Calculated properties

## AuBi$_2$Pd$_3$Sb$_6$ (space group R-3), point defect P$_{\mathrm{Bi}}$, substituted fraction x = 1/8
r2SCAN+SOC results
density of states within about 0.4 eV of the Fermi energy: 0.374 states/eV per atom

## CaIn$_5$Mn (space group P4/mmm)
r2SCAN results
density of states within about 0.4 eV of the Fermi energy: 0.411 states/eV per atom
highest spin moment of any atom: 3.865 Bohr magnetons

## Ba$_2$CuP$_2$Pd (space group P-6m2), neutral point defect O$_{\mathrm{i}}$, 24 atoms per supercell
r2SCAN results
density of states within about 0.4 eV of the Fermi energy: 0.234 states/eV per atom

## BaCa$_3$Pd (space group Pm-3m), point defect Cd$_{\mathrm{Pd}}$, substituted fraction x = 1/8
PBEsol results
density of states within about 0.4 eV of the Fermi energy: 0.925 states/eV per atom

## CN$_2$Nb$_2$V (space group P3m1), neutral point defect Va$_{\mathrm{V}}$ (next to 6 N), 48 atoms per supercell
r2SCAN results
density of states within about 0.4 eV of the Fermi energy: 0.420 states/eV per atom
spin polarization near E$_F$: 9.71 %
total magnetic moment per cell: 3.088 Bohr magnetons
highest spin moment of any atom: 0.737 Bohr magnetons

## La$_7$Pt$_4$Ru (space group Cm), point defect Au$_{\mathrm{Pt}}$ (site 4 of 4), substituted fraction x = 1/12
r2SCAN results
density of states within about 0.4 eV of the Fermi energy: 0.743 states/eV per atom

## Ga8Al3 (space group C2/m), neutral Ga vacancy (site 2 of 4), 44-atom cell
HSE06 results
density of states within about 0.4 eV of the Fermi energy: 0.336 states/eV per atom

## BaSrIrBiO6 (space group P1)
rev-vdW-DF2 results
density of states within about 0.4 eV of the Fermi energy: 0.485 states/eV per atom
spin polarization near E$_F$: -30.74 %
highest spin moment of any atom: 0.902 Bohr magnetons

## MgNi$_4$Sc (space group F-43m), neutral point defect Sc$_{\mathrm{Ni}}$, 24 atoms per supercell
LDA results
density of states within about 0.4 eV of the Fermi energy: 0.717 states/eV per atom

## MoNbSSe$_3$ (space group Pmm2), neutral point defect Se$_{\mathrm{S}}$, 24 atoms per supercell
r2SCAN results
density of states within about 0.4 eV of the Fermi energy: 0.451 states/eV per atom

## L12 AgPt$_3$ (space group Pm-3m), point defect Zn$_{\mathrm{Pt}}$, substituted fraction x = 1/24
BLYP results
density of states within about 0.4 eV of the Fermi energy: 0.852 states/eV per atom

## Si$_8$Ti$_3$W (space group C222)
HSE12s+SOC results
density of states within about 0.4 eV of the Fermi energy: 0.273 states/eV per atom

## LaAg8Zn4 (space group I4/mmm), Mg substituting for Ag (12-fold site), 6.25% Mg
EV93 results
density of states within about 0.4 eV of the Fermi energy: 0.407 states/eV per atom

## Ir$_3$La$_2$Si$_4$Ti (space group C222)
HSE06 results
density of states within about 0.4 eV of the Fermi energy: 0.513 states/eV per atom

## Co$_3$Rh$_3$TiW (space group P-4m2), neutral point defect Rh$_{\mathrm{Ti}}$, 32 atoms per supercell
r2SCAN+rVV10 results
density of states within about 0.4 eV of the Fermi energy: 0.929 states/eV per atom

## MnPPd (space group P-62m), neutral point defect H$_{\mathrm{i}}$, 27 atoms per supercell
PBEsol results
density of states within about 0.4 eV of the Fermi energy: 0.594 states/eV per atom
spin polarization near E$_F$: -45.19 %
total magnetic moment per cell: 17.31 Bohr magnetons
highest spin moment of any atom: 2.075 Bohr magnetons

## HfN$_4$TaTi$_2$ (space group P3m1), point defect Nb$_{\mathrm{Ta}}$ (site 2 of 2), 16.7% Nb substitution
r2SCAN results
density of states within about 0.4 eV of the Fermi energy: 0.365 states/eV per atom

## Ta3S2 (space group I4/mmm), Hf substituting for Ta (10-fold site), 1 in 15
r2SCAN+D3(BJ) results
density of states within about 0.4 eV of the Fermi energy: 0.472 states/eV per atom

## perovskite strontium ferrate(IV), point defect Rh$_{\mathrm{Sr}}$, substituted fraction x = 1/7
r2SCAN+rVV10 results
density of states within about 0.4 eV of the Fermi energy: 0.194 states/eV per atom
spin polarization near E$_F$: 10.23 %
total magnetic moment per cell: 28.68 Bohr magnetons
highest spin moment of any atom: 3.473 Bohr magnetons

## Nb$_6$RhW (space group I4/mmm)
r2SCAN results
density of states within about 0.4 eV of the Fermi energy: 0.744 states/eV per atom

## Mg$_7$Zn (space group P-6m2), neutral point defect v$_{\mathrm{Zn}}$, 48 atoms per supercell
HISS results
remark: doubtful
density of states within about 0.4 eV of the Fermi energy: 0.272 states/eV per atom

## AgGeSc (space group P-6m2), point defect Al$_{\mathrm{Ge}}$, substituted fraction x = 1/12
r2SCAN+SOC results
density of states within about 0.4 eV of the Fermi energy: 0.265 states/eV per atom

## Ba$_3$Co$_2$CuLa$_6$ (space group P-31m)
HISS results
density of states within about 0.4 eV of the Fermi energy: 1.048 states/eV per atom

## Ti4BiN2S (space group P-6m2), Zr substituting for Ti (site 1 of 2), 1 in 16
r2SCAN results
density of states within about 0.4 eV of the Fermi energy: 0.497 states/eV per atom